| Formula | Symmetry | Case | Theory | Remark | Result |
|---|---|---|---|---|---|
| an extra F atom in amorphous Ir45Ta55 | - | in one cell, at the highest saddle of the easiest endless path, with nearby atoms Ta 2.03, Ta 2.12, Ta 2.15, Ta 2.40 Å away | DFT (r2SCAN) | a learned potential made the glass | Bader charge of F -0.85 e; rough partial volume of F 10.0 Å³; largest displacement of a host atom (one of Ta) 0.49 Å |
| clean C54-TiSi2(001) slab | - | F atom (bonded to C, and to Ti of the surface) of intact adsorbed CF3, coverage 0.64 per nm² | r²SCAN on r²SCAN+rVV10 geometries | the thin slab distorts; the surface is metastable, as it has a lower form | Bader charge of F (ground state) -0.67 e; Bader charge of F (with the core hole, counting its charge) 0.00 e; adsorbate's gain of Bader electrons with the core hole (which overstates the charge transfer) 0.40 |
| Ni2Al3 | P-3m1 | F trapped at a vacancy of Ni, F next to 2 Al | DFT (r2SCAN) | - | Bader charge of F -1.01 e; Bader volume of F 12.3 Å³ |
| one additional F atom incorporated in an amorphous TaC matrix | - | in one cell, at the most stable site, with nearby atoms Ta 2.20, Ta 2.20, Ta 2.21 Å away | DFT (r2SCAN) | a most stable site has a host atom moved to another place, and a lower one may have been missed; a learned potential made the glass | Bader charge of F -0.82 e; rough partial volume of F 3.8 Å³; largest displacement of a host atom (one of C) 5.11 Å |
| HfZrO4 | Pc | F on O's site next to Ta on Hf's site, polar orthorhombic phase, Hf and Zr in alternate (001) planes, charge -2, on the O site with 2 Hf at 2.13 to 2.25 Å and 2 Zr at 2.13 to 2.26 Å, atom: F with 2 Zr at 2.15 to 2.35 Å, 1 Hf at 2.18 Å and 6 O at 2.46 to 2.78 Å, part of the defect | DFT (r2SCAN) | - | Bader charge of F (ground state) -0.81 e |
| palladium | Fm-3m, #225 | vacancy-trapped fluorine, F next to 12 Pd | DFT (r2SCAN) | run without spin, though r2SCAN would give the crystal moments | Bader charge of F -0.68 e; Bader volume of F 10.4 Å³ |
| bare (-111) surface of monoclinic ZrO2 | - | F atom (bonded to C, and to Zr of the surface; one of 2 alike) of intact adsorbed octafluorocyclobutane, coverage 0.75 per nm² | r²SCAN on r²SCAN+rVV10 geometries | - | Bader charge of F (ground state) -0.67 e; Bader charge of F (with the core hole, counting its charge) 0.04 e; adsorbate's gain of Bader electrons with the core hole (which overstates the charge transfer) 0.08; range of the initial-state F 1s shifts over the like atoms (highest less lowest) 0.17 eV |
| Ru(0001) (clean surface) | - | F atom (bonded to Ti, and to Ru of the surface; F-Ti 1.93 Å, F-surface Ru 2.19 Å; one of 2 alike) of intact adsorbed TiF4, coverage 0.99 per nm² | r²SCAN on r²SCAN+rVV10 geometries | - | Bader charge of F (ground state) -0.69 e; Bader charge of F (with the core hole, counting its charge) -0.03 e; adsorbate's gain of Bader electrons with the core hole (which overstates the charge transfer) 0.51 |
| W(110) (clean surface) | - | F atom (bonded to W, and to W of the surface; one of 3 alike) of intact adsorbed WF6, coverage 0.88 per nm² | r²SCAN on r²SCAN+rVV10 geometries | at best metastable, as a reacted form is lower | Bader charge of F (ground state) -0.71 e; Bader charge of F (with the core hole, counting its charge) -0.07 e; adsorbate's gain of Bader electrons with the core hole (which overstates the charge transfer) 0.59 |
| fluorinated wurtzite-phase ZnO(10-10) carrying 11.9 F/nm² | - | F atom (in FXe; bonded to Xe) of reacted XeF2 (split into FXe (on O) and F (on Zn)), coverage 0.75 per nm² | r²SCAN on r²SCAN+rVV10 geometries | the surface is metastable, as it has a lower form; other products may be lower; less sure, as electrons probably drifted into a level that the hole pulls down | Bader charge of F (with the core hole, counting its charge) 0.04 e; adsorbate's gain of Bader electrons with the core hole (which overstates the charge transfer) 0.53 |
| Si0.5Ge0.5(100) slab with one Si-bound OH and one Ge-bound H per dimer, alternating between the two sides of the row | - | F atom (bonded to Si of the surface; one of 2 alike) of reacted F2 (split into 2 × F (on Si)), coverage 0.82 per nm² | r²SCAN on r²SCAN+rVV10 geometries | one random arrangement of the alloy; other products may be lower | Bader charge of F (ground state) -0.85 e; Bader charge of F (with the core hole, counting its charge) -0.03 e; adsorbate's gain of Bader electrons with the core hole (which overstates the charge transfer) 0.16; range of the initial-state F 1s shifts over the like atoms (highest less lowest) 0.23 eV |
| monoclinic HfO2 (-111) surface after fluorination (18.3 × 10¹⁴ F atoms/cm²) | - | surface F atom (bonded to 3 Hf; 3.6 Å below the adsorbate-free surface's top heavy atom; one of 2 alike) beside intact adsorbed AlMe3, coverage 0.76 per nm² | r²SCAN on r²SCAN+rVV10 geometries | the surface is metastable, as it has a lower form; partly dissociated, with a bond stretched by over 18%; at best metastable, as a reacted form is lower; a bond of the surface opens | Bader charge of F (ground state) -0.78 e; Bader charge of F (with the core hole, counting its charge) -0.06 e; range of the initial-state F 1s shifts over the like atoms (highest less lowest) 0.22 eV |
| Ta(110) (clean surface) | - | F atom (bonded to 3 Ta of the surface; one of 2 alike) of reacted MoF6 (split into F4Mo (on Ta) and 2 × F (on Ta)), coverage 0.81 per nm² | r²SCAN on r²SCAN+rVV10 geometries | other products may be lower | Bader charge of F (ground state) -0.77 e; Bader charge of F (with the core hole, counting its charge) -0.09 e; adsorbate's gain of Bader electrons with the core hole (which overstates the charge transfer) 0.37 |
| am-Al2O3 with a surface F concentration of 7.2 at./nm² | - | F atom (bonded to C; one of 6 alike) of intact adsorbed hexafluoroacetylacetone (enol), coverage 0.90 per nm² | r²SCAN on r²SCAN+rVV10 geometries | one small patch, and a learned potential made the glass; the surface is metastable, as it has a lower form | Bader charge of F (ground state) -0.66 e; Bader charge of F (with the core hole, counting its charge) 0.08 e; adsorbate's gain of Bader electrons with the core hole (which overstates the charge transfer) 0.08; range of the initial-state F 1s shifts over the like atoms (highest less lowest) 0.21 eV |
| unfunctionalized (0001) face of hexagonal La2O3 | - | F atom (in F4S; bonded to S; F-S 1.63 Å) of reacted SF6 (split into F4S (on La) and 2 × F (on La)), coverage 0.83 per nm² | r²SCAN on r²SCAN+rVV10 geometries | other products may be lower | Bader charge of F (ground state) -0.66 e |
| (111)-oriented bixbyite In2O3 with a bare surface | - | F atom (in ClF; bonded to Cl) of reacted ClF3 (split into ClF2 (on In and O) and F (on In)), coverage 0.56 per nm² | r²SCAN on r²SCAN+rVV10 geometries | other products may be lower | Bader charge of F (ground state) -0.44 e |